| formula | symmetry | case | method | remark | result |
|---|---|---|---|---|---|
| Zr₂TiVS₈ | #164 | Cl_{S} center (site 1 of 4), 1 in 24 | r²SCAN+D3(BJ) | - | net spin moment of the cell 4 μB |
| Cu₂InAlTe₄ | #82 | Ge_{In} center, 1 in 5 | LDA | doubtful: the k-mesh, or the interpolation on it, may be too coarse | net spin moment of the cell 0.248 μB; largest spin moment on one atom 0.026 μB |
| beta-gallium(II) sulfide | #194 | Zr_{Ga} center, 1 in 16 | PBEsol+SOC | - | net spin moment of the cell 1 μB; largest spin moment on one atom 0.444 μB; largest orbital moment on one atom, in size 0.029 μB |
| Cs₂PtSSe | #44 | Vac_{Pt}× center, 35-atom cell | r²SCAN+D3(BJ) | doubtful: the moment doesn't fit the electron count, so bands are partly filled on this k-mesh | net spin moment of the cell 1.252 μB; largest spin moment on one atom 0.139 μB |
| Cd5HgTe6 | R3 | neutral Cd vacancy (site 2 of 3), 24-atom cell | PBEsol | doubtful: the moment doesn't fit the electron count, so bands are partly filled on this k-mesh | net spin moment of the cell 0.944 μB; largest spin moment on one atom 0.110 μB |
| RbFeS₂O₈ | #147 | Cl_{O} center (4-fold site), 1 in 24 | r2SCAN | not the ground state | net spin moment of the cell 14 μB; largest spin moment on one atom 3.943 μB |
| hexagonal gadolinium indate | - | F_{O} center (site 4 of 4), 1 in 18 | PBEsol | doubtful | net spin moment of the cell 41.94 μB; largest spin moment on one atom 6.863 μB |
| Mn₂SCl₂ | #12 | Vac_{Cl}× center, 30-atom cell | LDA | doubtful | net spin moment of the cell 0.120 μB; largest spin moment on one atom 4.575 μB |
| n = 2 Ruddlesden–Popper Sr₃Ti₂O₇ | - | Br_{O} center (site 2 of 3), 1 in 14 | HSE06 | doubtful | net spin moment of the cell 0.000 μB; largest spin moment on one atom 0.000 μB |
| Cs2MnSe2 | Ibam | Sb substituting for Se, 1 in 12 | r2SCAN | not the ground state | net spin moment of the cell 29 μB; largest spin moment on one atom 4.450 μB |
| cubic strontium titanate | #221 | Co_{Ti} center, 1 in 8 | TASK | - | net spin moment of the cell 5 μB; largest spin moment on one atom 3.364 μB |
| Mg₂SiO₄ (magnesium orthosilicate) | #36 | Nb_{Mg} center (4-fold site), 1 in 12 | r2SCAN | - | net spin moment of the cell 1 μB; largest spin moment on one atom 0.607 μB |
| Na3BS3 | C2/c | Cl substituting for S (site 2 of 2), 1 in 12 | r2SCAN | - | net spin moment of the cell 1 μB; largest spin moment on one atom 0.298 μB |
| NbOBrI₂ | #12 | Mo_{Nb} center, 1 in 6 | LDA+U | - | net spin moment of the cell 0.999 μB; largest spin moment on one atom 0.973 μB |
| LiTaO3 | P-1 | F substituting for O (site 2 of 3), 1 in 18 | r2SCAN | - | net spin moment of the cell 1 μB; largest spin moment on one atom 0.212 μB |
| In2Al6AsSb7 | P3m1 | Sn substituting for Sb (site 6 of 7), 1 in 28 | optPBE-vdW | doubtful: the moment doesn't fit the electron count, so bands are partly filled on this k-mesh | net spin moment of the cell 0.550 μB; largest spin moment on one atom 0.060 μB |
| CsRb2OsO4 | I-4m2 | Ru substituting for Os, 1 in 4 | r2SCAN | - | net spin moment of the cell 4 μB; largest spin moment on one atom 1.019 μB |
| MgCdZn₂Se₄ | #121 | Cu_{Mg} center, 1 in 5 | PBEsol | doubtful: the moment doesn't fit the electron count, so bands are partly filled on this k-mesh | net spin moment of the cell 0.847 μB; largest spin moment on one atom 0.229 μB |
| CuCoSnS₄ | #74 | Sb_{Co} center, 1 in 4 | r2SCAN | doubtful: the moment doesn't fit the electron count, so bands are partly filled on this k-mesh | net spin moment of the cell 1 μB; largest spin moment on one atom 0.751 μB |
| Sr2AlNbO6 | Fm-3m | Ca substituting for Nb, 1 in 4 | r2SCAN | - | net spin moment of the cell 3 μB; largest spin moment on one atom 0.260 μB |
| Ca₃SnF₂ | #63 | Na_{Ca} center (4-fold site), 1 in 12 | r2SCAN | - | net spin moment of the cell 1 μB; largest spin moment on one atom 0.173 μB |
| IrCo₇ | #225 | Ir_{Co}× center (next to 12 Co), 32-atom cell | HSE06 | doubtful | net spin moment of the cell 59.97 μB |
| BaLa₂RuO₆ | #148 | Ba_{La}× center, 40-atom cell | r2SCAN | - | net spin moment of the cell 9 μB; largest spin moment on one atom 1.794 μB |
| RhCoNiAl | #119 | Vac_{Ni}× center, 32-atom cell | r²SCAN+rVV10 | doubtful | net spin moment of the cell 21.14 μB |
| B2 MnPd | Pm-3m | Fe substituting for Mn, 1 in 16 | HSE06 | doubtful | net spin moment of the cell 0.468 μB |
| MgZn₂WO₆ | #146 | Cu_{Zn} center (3-fold site), 1 in 8 | PBEsol+SOC | - | net spin moment of the cell 1.002 μB; largest spin moment on one atom 0.589 μB; largest orbital moment on one atom, in size 0.326 μB |
| Rb2KCoH6 | Fm-3m | neutral H vacancy, 40-atom cell | r2SCAN | - | net spin moment of the cell 1 μB; largest spin moment on one atom 0.639 μB |
| SrCdSbBr | R-3m | neutral H interstitial, 32-atom cell | rev-vdW-DF2 | doubtful: the moment doesn't fit the electron count, so bands are partly filled on this k-mesh | net spin moment of the cell 0.781 μB; largest spin moment on one atom 0.103 μB |
| Fe3Al2Si3 | P-1 | Nb substituting for Al (15-fold site), 1 in 8 | r2SCAN | - | net spin moment of the cell 2 μB; largest spin moment on one atom 0.917 μB |
| SnGe₂Si₃N₈ | #166 | O_{N} center (next to 1 Ge and 3 Si), 1 in 16 | SCAN | - | net spin moment of the cell 0.983 μB; largest spin moment on one atom 0.351 μB |
| SnGeSSe3 | P3m1 | Sb substituting for Ge (next to 6 Se), 1 in 6 | BEEF-vdW | doubtful | net spin moment of the cell 0.194 μB; largest spin moment on one atom 0.020 μB |
| Mg₂GaAl₃O₈ | #160 | N_{O} center (next to 3 Al and 1 Mg), 1 in 32 | r²SCAN+rVV10 | - | net spin moment of the cell 1 μB; largest spin moment on one atom 0.605 μB |